amorphous Si3N4 with 4.3 NH2 and 4.3 NH per nm², etch step (*N)2(*NH)Si(NH2) + HF(g) → (*N)(*NH)SiF(NH2) + *NH (HF breaking the Si-N back bond (to *N), with a neighbouring group of the surface as the proton's relay), at the Si that starts bonded to N at 1.71, N at 1.71, N at 1.81 and N at 1.85 Å, whose 1.85 Å bond breaks, 1.16 nm² cell
functional: r²SCAN+rVV10
remark: its edge-sharing tetrahedra may be unusually reactive; one patch of a glass that a learned potential made; one site of one small amorphous model; the surface is metastable, as it has a lower form
ZPE correction to the reaction energy (separated reactants → product): 0.13 eV

Rh (space group Fm-3m), solute Ru on the (111) surface, unreconstructed, with the B step (close-packed, with a triangular microfacet), on the vicinal (332) surface with terraces 12.3 Å wide, one Ru per 8.0 Å of step, with Ru in place of a top-layer Rh atom in the terrace's middle
functional: RPBE on rescaled PBEsol geometries
remark: relaxed with another moment than this method's
local magnetic moment on Ru: 0.0 Bohr magnetons

antimonselite (antimony triselenide), copper interstitial defect
functional: HSE06
remark: a lower state may be missing; a charge may not be stable; this method missed its lab check
most positive thermodynamically stable charge state: 3 e

anatase TiO2/SiO2 (100) superlattice, 2 and 2 cation planes in turn, stress-free, space group P2/m, the ideal anatase cell's axes, single domain at 0 K and fixed strain
functional: LDA
remark: the same calculation in r2SCAN+rVV10 missed its lab check
average static dielectric constant: 15.8
static dielectric constant along the stacking direction: 11.7
static εr (E ∥ a): 11.7
static permittivity in the b direction: 21.8
total (ionic + electronic) dielectric constant in the c direction: 14.1

4H-SiC (space group P63mc), B on C's site next to a vacancy of Si, on the hexagonal site of Si and the quasi-cubic site of C, net spin 0 μB at charge +3 and 1 μB at charge +2
functional: r2SCAN
remark: it has rearranged away from the named sites; the spin is unsure; may be a broken-symmetry spin state; one charge is never the lowest (negative U); such values missed their lab check
0 K emission peak width (FWHM) for capture of a CBM electron by the +3 charge state: 0.34 eV

low-cristobalite SiO2 (101) facet terminated by single silanols at 4.9/nm², C atom (in a molecule with no bond to the surface; bonded to O and 2 C; one of 4 alike) of intact adsorbed Pd(acac)2, coverage = 0.61/nm2
functional: r²SCAN ΔSCF on r²SCAN+rVV10 geometries
remark: its lab check passed, but had no case like this
C 1s core-level binding energy (CLBE, from the surface's pre-adsorption vacuum level, aligned to one measured peak): 292.65 eV

rhombohedral perovskite LAO, fluorine substitutional on oxygen complexed with a vacancy on the lanthanum sublattice, most stable geometry for each charge state
functional: HSEsol
remark: rough, as the host's stress is far from linear; the supercell may bias an open shell's anisotropy; not checked against measurements
rate of change of formation energy with (001) in-plane biaxial tensile strain at charge 0: 0 meV/%
minimum ∂E_form/∂ε over orientations, uniaxial tension along [100] with lateral relaxation, charge state 0: -7 meV/%
strain derivative of the defect formation energy for uniaxial stress along [100] (tensile strain positive), charge state 0, maximum over defect orientations: 14 meV/%

OH/TiO2-terminated tetragonal SrTiO3(001) (clean), molecularly adsorbed at 0.83 per nm²
functional: r²SCAN+rVV10
remark: a self-trapped state could be lower; the gap nearly closes, so it's sensitive to the cell and method; the real surface's reconstruction is left out
shortest bond length between an O atom of the adsorbate and an Ti atom of the surface: 1.81 angstrom
maximum change in O–H bond length upon adsorption: -0.013 angstrom

O-precovered W(110) (θ_O = 0.5 ML, threefold hollow, 2×1), etch step *W + *OH + HBr(g) → *W-Br + H2O(g) (HBr turning OH into H2O; once the site has reacted with 1 HBr), 1.13 nm² surface cell
functional: r²SCAN+rVV10
remark: not checked against measurements; other bonds change too
energy of the separated products relative to the separated reactants: -0.58 eV
E_rxn at the best site found, isolated reactants to isolated products: -0.63 eV
reaction energy from the separated reactants to the adsorbed products, before desorption: -1.31 eV
ΔE_des of the gaseous product: 0.73 eV

wurtzite aluminum nitride (space group P63mc), carbon substitutional on nitrogen complexed with a titanium substitutional on aluminum, charge +1, spin 1/2, about C3v symmetry, nucleus: N with 4 Al at 1.89 to 1.90 Å, 3.0 Å from the atom with the most spin, mean of 3 alike
functional: HSE06
a_iso(¹⁴N): 4.15 MHz
axial part b of the ¹⁴N hyperfine interaction (A∥ = a_iso + 2b): 2.87 MHz
¹⁴N NQCC: 0.33 MHz
η_EFG: 0.36
net spin within the atom's Voronoi cell: 0.051 electrons
local s-channel spin population (PAW-sphere projection): 0.002 electrons

bare tetragonal W2N(001), of the β-Mo2N type, ordered monolayer of the amine C18H39N (R-NH2 → RNH2*, R = octadecyl), 3.64 molecules/nm², 2 per cell
functional: optB88-vdW on rev-vdW-DF2 geometries
remark: not checked against measurements; noisy by about 0.05 eV
bare-substrate work function: 4.24 eV

sixfold-coordinated site on ScF3(100), ligand transfer F* + Si(CH3)4 → CH3* + SiF(CH3)3, which hands CH3 to a top Sc atom (originally bonded to 6 F), 1.62 nm² surface cell
functional: ωB97M-V//r²SCAN+rVV10
remark: r2SCAN+rVV10 missed its lab check on barriers
E(TS) − E(adsorbed state): 1.85 eV
energy of the transition state relative to the isolated reactants: 0.99 eV
Ea,reverse relative to an intermediate: 0.90 eV
overall activation energy with desorption included, taken as the largest climb from any state to a later one: 2.01 eV